Simulation summary

Q: What does one-shot HSE06 on r2SCAN+rVV10 orbitals and geometries give for an unsupported (110) nanosheet comprising 2 cationic layers of t-ZrO2 (P42/nmc) (indexed with a = 3.6 Å, b = 3.6 Å, c = 5.2 Å, slab cell relaxed in plane at fixed symmetry, per-area values normalized to the as-cut area, no adsorbates) (remark: not checked against measurements; the film left that phase as it relaxed, and what it became depends on the search)?
A: The surface excess energy per unit area relative to the parent crystal, averaged over both sides is 2.233 J/m^2 and the relative energy ΔE referenced to monoclinic P21/c bulk is 1940.2 meV per cation.

Task: estimate the HSE06 on r2SCAN+rVV10 geometries result for a free-standing (001) film of 3 cation layers cut from polar orthorhombic (Pca21) Hf0.5Zr0.5O2 (polar axis c, Hf and Zr in alternate planes, 1×2 cell, with 1 × (O²⁻ added on the positive face and O²⁻ taken off on the negative face) per 53 Å² cell, faces named by its polarization as cut) (remark: not checked against measurements; the film left that phase as it relaxed, and what it became depends on the search).
Answer: surface excess energy per unit area relative to the parent crystal, averaged over both sides 1.313 J/m^2, relative energy ΔE referenced to monoclinic P21/c bulk 789.4 meV per cation, reaction energy per pair of charges placed on the surfaces, relative to the clean slab (negative if favourable) -5.562 eV and difference in vacuum energy level, positively poled face minus negatively poled face 0.49 eV

Task: estimate the one-shot HSE06 on r2SCAN+rVV10 orbitals and geometries result for a freestanding HfO2 membrane with (001) faces and 6 cation layers, derived from the polar oIII polymorph (Pca2_1) (polar direction c, strained +1.5% along both in-plane directions, no surface passivation, sides designated by the polarization of the bulk-truncated slab) (remark: not checked against measurements; the film left that phase as it relaxed, and what it became depends on the search).
Answer: surface excess energy per unit area, averaged over both sides and referenced to the equally strained crystal 1.405 J/m^2 and excess energy over the strain-free bulk monoclinic polymorph (P21/c) 486.3 meV per cation